{"formula": "HgCrO4", "sg": "Cmcm", "xc": "DFT (PBE)", "formation energy [eV per atom]": -1.27}
{"formula": "LiNaCl₂", "sg": "Pna2₁", "xc": "DFT (r2SCAN)", "density [g/cm³]": 1.72, "cohesive energy [eV/atom]": 3.34}